Simulation summary

In2O3 (amorphous), O atom (bonded to 4 In; 2.78 Å from the defect) at an O vacancy holding one H (charge -1; as H on metal; the missing O was bonded to 4 In; nearest metals In at 1.9 Å, In at 2.2 Å, In at 2.4 Å, In at 2.4 Å and In at 3.4 Å)
functional: r²SCAN
remark: such values missed their lab check; a learned potential made the glass; it may ionize in a larger cell; metals trap two of the electrons, and in HSE06 such forms are almost never as stable as charge +1; includes a lasting rearrangement of the glass
oxygen-17 quadrupolar coupling C_Q: 4.44 MHz
asymmetry parameter η of the electric field gradient tensor: 0.23

zinc-blende gallium arsenide (F-43m), sodium dopant on a gallium site (NaGa), lowest formation energy configuration for each q
functional: HSE06
remark: the spin is unsure
relaxation volume of the defect with charge 0: 14.3 Å³
(dE_f/dε_∥)_min over orientations, (001) biaxial strain, tension positive, q = 0: -101 meV/%
(dE_f/dε_∥)_max over orientations, (001) biaxial strain, tension positive, q = 0: -60 meV/%
minimum ∂E_form/∂ε over orientations, uniaxial tension along [110] with lateral relaxation, charge state 0: -59 meV/%
rate of change of the formation energy with uniaxial-stress tensile strain along [110], q = 0, highest value over orientations: -30 meV/%

gaseous Co(NH2)(iPr-amd), name: amido(N,N'-diisopropylacetamidinato)cobalt
functional: ωB97X-D3(BJ)
ZPE: 7.353 eV

perovskite-type BaZrO3 in which tin replaces 6 of the zirconium atoms in 8 formula units, one stress-free SQS supercell, P4/mmm symmetry, a_pc ≤ b_pc ≤ c_pc
functional: LDA
remark: the same calculation in r2SCAN+rVV10 missed its lab check; its symmetry isn't settled
soft-mode frequency (E ∥ a): 123 1/cm
b-axis soft-mode frequency: 123 1/cm
frequency of the c-polarised soft phonon: 123 1/cm
soft-mode fraction of the ionic dielectric constant along a: 0.32
b-axis soft-mode contribution normalized to the b-axis ionic dielectric constant: 0.32
relative contribution of the soft mode to the lattice dielectric constant along c: 0.40

pristine monoclinic HfO2(-111), C atom (bonded to 3 H and C; one of 6 alike) of intact adsorbed SiH2(NHtBu)2, coverage = 0.76/nm2
functional: PBEsol ΔSCF on r2SCAN+rVV10 geometries
remark: not checked against measurements; at best metastable, as a reacted form is lower
core-level C 1s binding-energy shift (relative to C bonded to 3 H and C in gaseous SiH2(NHtBu)2): -0.24 eV

(OH + H)/Si(100)-(2×1) at one pair per dimer with all OH along the same edge of the row, reaction O-H* + O-SiH(NMe2)2* → (O)2SiH(NMe2)* + HNMe2 (later ligand exchange; following O-H* + SiH(NMe2)3 → O-SiH(NMe2)2* + HNMe2; the grafted Si is bonded to one O of the surface), 1.18 nm² supercell
functional: transition-state theory on HSE06-D3(BJ)//r2SCAN+rVV10 with a CCSD(T) cluster correction
remark: r2SCAN+rVV10 missed its lab check on barriers; may be largely strain
log10 of the first-order rate constant for barrier crossing in 1/s at 100 °C: -0.7
log10 of the first-order rate constant for barrier crossing in 1/s at 200 °C: 2.2
log10 of the first-order rate constant for barrier crossing in 1/s at 300 °C: 4.1
log10 of the first-order rate constant for barrier crossing in 1/s at 400 °C: 5.5

amorphous Ga-Zn mixed oxide with a molar Ga-to-Zn ratio of 5:1, Ga atom (bonded to 4 O; 3.19 Å from the defect) at an O vacancy with one H 4.0 Å away (charge +1; as H on metal; the missing O was bonded to 3 Ga; the metals nearest to the vacant site are Ga at 1.7 Å, Ga at 2.1 Å, Ga at 2.4 Å, Ga at 3.0 Å and Ga at 3.4 Å)
functional: r²SCAN
remark: not checked against measurements; a learned potential made the glass; includes a lasting rearrangement of the glass; without the cell's charged background, about 0.2 eV higher per unit of positive charge; with the core hole its sign may differ
initial-state chemical shift of the Ga 1s binding energy from its mean in the defect-free film: 0.43 eV
initial-state Ga 1s core-level binding energy shift relative to the same atom in the defect-free structure: 0.05 eV

hydroxylated α-quartz SiO2(10-10) with 7.6 vicinal Si–OH per nm², band of the rock of CH3 bonded to Si (mixed with the antisymmetric Si-C stretch of CH3 bonded to Si; motion of the slab's own bonds; the 3rd highest in wavenumber of 3 such; 2 modes per cell) at the reacting site after the step O-H* + SiMe3(NMe2) → O-SiMe3* + HNMe2, cell area 1.3 nm²
functional: r2SCAN+rVV10
remark: not checked against measurements; the product may have lower forms; less sure, as it couples to atoms that were held
surface-normal component of the infrared intensity per cell: 1.6 km/mol

amorphous In-Ga mixed oxide with a molar In-to-Ga ratio of 1:5, O vacancy (charge +1; the missing O was bonded to 1 In and 2 Ga; nearest metals In at 2.1 Å, Ga at 2.2 Å, Ga at 2.4 Å, Ga at 2.8 Å and Ga at 2.8 Å)
functional: LAK on r2SCAN geometries
remark: not checked against measurements; a learned potential made the glass; this form is never the stable one in HSE06
overall ESR hyperfine broadening from In, Ga and H nuclei (standard deviation σ): 711.0 mT
residual In, Ga and H hyperfine-induced ESR width without the dominant nucleus (SD of the full spectrum about its centre): 6.3 mT
participation ratio P of the spin distribution (~180-atom cell, whole cell = 1): 0.023

MeOH adsorbed on bare monoclinic ZrO2(001), coverage 0.93 per nm², intact
functional: ωB97M-V//r2SCAN+rVV10
remark: the surface is metastable, as it has a lower form; at best metastable, as a reacted form is lower in r2SCAN+rVV10
adsorbate binding energy E_b (more negative = stronger binding): -1.71 eV

elementary step cyclo[CCH2CH2CHCCHCH2CH]* → cyclo[CCHCH2CHCCHCH2CH]* + H* on the Pt(111) surface
functional: harmonic transition-state theory on rev-vdW-DF2
remark: this method missed its lab check on barriers
log10 of the forward rate coefficient in s⁻¹ at 200 °C: 6.0
log10 of the forward rate coefficient in s⁻¹ at 300 °C: 7.3
log10 of the forward rate coefficient in s⁻¹ at 400 °C: 8.2
300 °C reverse rate constant per site at unit coverages, log10(k/s⁻¹): 5.3

the reaction N2H4* → NH2NH* + H* on Ru(0001) precovered with 2.9 tmm per nm², 1.02 nm² cell, tmm: trimethylenemethane
functional: harmonic transition-state theory on optB88-vdW//rev-vdW-DF2
remark: the same calculation in rev-vdW-DF2 missed its lab check on clean surfaces' barriers
log10 of the forward rate coefficient in s⁻¹ at 200 °C: 8.3
log10 of the forward rate coefficient in s⁻¹ at 300 °C: 9.3
log10 of the forward rate coefficient in s⁻¹ at 400 °C: 10.1
300 °C reverse rate constant per site at unit coverages, log10(k/s⁻¹): 2.7

amorphous Ga-Zn mixed oxide with a molar Ga-to-Zn ratio of 2:1, O atom (bonded to 2 Ga and 1 Zn; 4.00 Å from the defect) at an O vacancy with one H 2.8 Å away (charge -1; as H on metal; the missing O was bonded to 2 Ga and 1 Zn; the metals nearest to the vacant site are Ga at 1.5 Å, Ga at 1.5 Å, Zn at 2.6 Å, Ga at 3.5 Å and Zn at 3.5 Å)
functional: LAK on r2SCAN geometries
remark: such values missed their lab check; a learned potential made the glass; metals trap two of the electrons
oxygen-17 quadrupolar coupling C_Q: 5.55 MHz

(Mg, Sb) co-doped TiO2 in the α-PbO2 structure (1 Mg and 2 Sb on Ti sites per 16 f.u.), relaxed to zero stress, lowest-energy configuration sampled
functional: PBEsol
remark: the same calculation in r2SCAN+rVV10 missed its lab check; the rutile cell can't hold a distortion that may lower it; these methods wrongly put other TiO2 phases below rutile; the α-PbO2-type cell's phonons weren't tested
energy with the rutile phase taken as zero: -8.8 meV per formula unit

ordered In0.5Ga0.5As, recoil event initiated on the gallium sublattice, CuAu-ordered zinc blende, PKA bonded to 4 As, 144-atom supercell, 0 K, recoil ≈3° off [111], 5° from the nearest bond direction, impact parameter 0.2 Å to the As atom 2.5 Å ahead
functional: r2SCAN molecular dynamics
remark: not checked against measurements; from the kinematics of one head-on collision with a free atom
kinematic threshold energy E_th of incident Xe ions for any lasting lattice damage: 13.8 eV
threshold electron energy for any lasting knock-on damage: 306 keV

ordered In0.5Al0.5P (P-4m2), ruthenium dopant on an aluminum site (RuAl)
functional: r2SCAN with HSE06 band edges
remark: such peaks were too low in GaN
vertical emission energy for radiative electron capture by the +1 state: 1.15 eV

amorphous In-Zn mixed oxide with a molar In-to-Zn ratio of 1:2, In atom (bonded to 6 O; 2.20 Å from the defect) at an O vacancy (charge +2; the missing O was bonded to 2 In and 2 Zn; nearest metals In at 2.2 Å, Zn at 2.2 Å, In at 2.3 Å, Zn at 2.8 Å and Zn at 3.4 Å)
functional: LAK on r2SCAN geometries
remark: such values missed their lab check, which had only other elements; a learned potential made the glass
QCC C_Q for In-115: 165 MHz

gas-phase protolysis SiH3N(CH3)2 + (CH3)2NNH2 → SiH2(N(CH3)2)(NHN(CH3)2) + H2
functional: ωB97M-V//ωB97X-D3(BJ)
Δ_rH(298 K): -63.3 kJ/mol
Gibbs free energy of reaction at 100 °C and 1 bar: -39.6 kJ/mol
Gibbs free energy of reaction at 200 °C and 1 bar: -32.9 kJ/mol
Gibbs free energy of reaction at 300 °C and 1 bar: -26.4 kJ/mol
Gibbs free energy of reaction at 400 °C and 1 bar: -20.1 kJ/mol

Rh(111)/w-Zn0.67Mg0.33O(0001)/Rh(111) capacitor in short circuit, 8 cation layers thick, ordered alloy with minority cations in zigzag chains, fcc Rh strained to match the film, abrupt interfaces, single domain
functional: RPBE on r2SCAN+rVV10 geometries
remark: not checked against measurements; a band edge is near the Fermi level in r2SCAN+rVV10, so carriers may spill into the film
E_⊥ in the film (normal to the film plane, negative if opposing P): 3.1 MV/cm

amorphous Ga-Zn oxide (Ga:Zn = 1:5), O atom (neighbours Zn at 1.82 Å (which has 3 O), Zn at 1.94 Å (4 O), Zn at 1.94 Å (4 O); 3.07 Å from the defect) at an O vacancy with one H 2.4 Å away (charge 0; as H on metal; the missing O was bonded to 1 Ga and 3 Zn; the metals nearest to the vacant site are Ga at 1.7 Å, Zn at 2.1 Å, Zn at 2.1 Å, Zn at 2.5 Å and Ga at 3.2 Å)
functional: r²SCAN
remark: a learned potential made the glass; this form is never the stable one in HSE06
local s spin magnetization inside the PAW sphere: 0.004 electrons
α minus β p-electron population in the atom's PAW sphere: 0.050 electrons

Ga2O3 (amorphous), Ga atom (bonded to 4 O at 1.81 to 1.88 Å), quenched, defect-free, sample ID 7
functional: r²SCAN
remark: such values missed their lab check; a learned potential made the glass
⁷¹Ga C_Q: -20.7 MHz
asymmetry parameter η of the electric field gradient tensor: 0.60

missing In atom near the Al2O3/InP(001) interface, In-terminated on the InP side, depth 1.2 Å into InP from interface 1 (top cation-terminated InP(001)/Al2O3 interface), bonded to 2 O and 2 P
functional: HISS
remark: one site in one model; a metastable level in HSE06; the defect moves or rebonds away from this site; the same calculation in HSE06 missed its lab check
E(0/-1) − E_V, with E_V of InP: 1.26 eV

adlayer of MoCp on Si-terminated Mo5Si3(110), surface cell area 1.68 nm²
functional: optB88-vdW//rev-vdW-DF2
remark: not checked against measurements; at best metastable in rev-vdW-DF2; a forced packing, past saturation
average formation energy per adsorbate with respect to solid Mo, CH4 gas and H2 gas, 5.4 adsorbates/nm²: 5.73 eV

reaction Al(iPr-amd)Cl2* → Al(iPr-amd)Cl* + Cl* on Al/Cu-terminated θ-CuAl2(101), iPr-amd: N,N'-diisopropylacetamidinate
functional: RPBE//rev-vdW-DF2
remark: the reactant is unbound in this method, so this means little
E_a from the adsorbed reactant: 0.10 eV

Zn_4/ZnO(10-10) (wurtzite, bare surface), most favorable lying-down configuration
functional: r2SCAN+rVV10
remark: the flat form isn't level
r_min(Zn-Zn) within the cluster: 2.48 Å
nearest-neighbor distance to a surface O atom: 1.93 Å
net atomic charge summed over the cluster, Bader method: 0.99 e
cluster net spin magnetic moment from Hirshfeld analysis: 0.0 Bohr magnetons
adhesion energy relative to the free cluster frozen in its supported geometry (positive = bound): 3.74 eV

amorphous In-Ga mixed oxide with a molar In-to-Ga ratio of 1:1, H atom (of a hydroxyl; nearest O at 0.976 and 2.20 Å; its O has In at 2.16 Å (which has 5 O), In at 2.36 Å (6 O)) at interstitial H (charge +1; as a hydroxyl; nearest metals In at 2.6 Å, In at 2.6 Å, In at 3.0 Å, In at 3.4 Å and In at 3.4 Å)
functional: HSE06 on r2SCAN geometries
remark: such values missed their lab check, which had only other elements; a learned potential made the glass
²H quadrupole coupling constant C_Q: 0.272 MHz
asymmetry parameter η of the electric field gradient tensor: 0.06

the reaction MoCp2Cl2* → MoCp2Cl* + Cl* on Mo(110)
functional: harmonic transition-state theory on RPBE//rev-vdW-DF2
remark: it probably has a faster way to split; further bonds break past the saddle
log10 of the forward rate coefficient in s⁻¹ at 200 °C: 9.5
log10 of the forward rate coefficient in s⁻¹ at 300 °C: 10.1
log10 of the forward rate coefficient in s⁻¹ at 400 °C: 10.5
log10 of the probability of reaction per surface impingement from the gas at 300 °C: 0.0

vacant Ge site near the boundary between HfO2 and a Ge(001) substrate, d = 3.2 Å into Ge, interface 1, upper Ge (001)/HfO2, 4 Ge neighbours bonded to the site, E_F = VBM(Ge), referenced to Ge
functional: HISS
remark: one site in one model; includes a wider rearrangement of the stack; not checked against measurements
E_form(q = 0): 1.85 eV

TaB2 (tantalum diboride) (P6/mmm), vacancy-assisted manganese migration, Ta-site substitutional–vacancy pair, vacancy also on the Ta site
functional: optB86b-vdW on r2SCAN geometries
remark: the same calculation in r2SCAN missed its lab check; an upper bound
diffusion activation energy at constant vacancy concentration: 4.95 eV

(111) surface of germanium with every outermost atom terminated by a single hydrogen atom, etch step (*Ge)SiH2(OH) → *GeH + SiH(OH)(g) (SiH(OH) leaving), 1.25 nm² surface cell
functional: HSE06-D3(BJ)//r2SCAN+rVV10 with a CCSD(T) cluster correction
remark: r2SCAN+rVV10 missed its lab check on barriers; the products lie above the transition state; the saddle covers only part of the step
forward barrier height ΔE‡: 2.29 eV
overall energy barrier (largest increase from any state to a subsequent one, including desorption): 2.42 eV

vacancy-compensated Ca-doped Pca2₁ HfO2, Ca on 6.25% of cation sites and vacancies on 3.12% of O sites, Hf30Ca2O62 SQS supercell, one configuration, matched to the polar phase's (111) plane at +2% biaxial strain, own lowest-energy orientation
functional: HSE06 on r2SCAN+rVV10 geometries
remark: not checked against measurements
highest occupied energy level vs. that of the ferroelectric Pca2_1 film, aligned on the anions: 0.00 eV
conduction band minimum relative to that of the polar Pca21 film (aligned at the anions): 0.00 eV

amorphous Ga-Zn mixed oxide with a molar Ga-to-Zn ratio of 1:2, Zn atom (bonded to 4 O; 3.86 Å from the defect) at an O vacancy with one H 2.8 Å away (charge -1; as H on metal; the missing O was bonded to 3 Ga; the metals nearest to the vacant site are Ga at 1.5 Å, Ga at 1.6 Å, Ga at 2.5 Å, Zn at 3.3 Å and Zn at 3.7 Å)
functional: HSE06 on r2SCAN geometries
remark: such values missed their lab check; a learned potential made the glass; metals trap two of the electrons, and in HSE06 such forms are almost never as stable as charge +1
⁶⁷Zn C_Q: 28.2 MHz